DFT results

Compound  Symmetry  Method  Remark  Mass per unit volume [g/cm^3]  Average distance from each atom to its closest neighbor [Å]  Unit-cell parameter a [Å]  Unit-cell parameter c [Å]  Mean bond length at the Al site for 8-fold coordination [Å]  Mean bond length at the Ga site for 8-fold coordination [Å]
Ga5AlRu2Mn4  #107  r²SCAN  not the ground state  7.818  2.610  4.275  18.54  2.622  2.642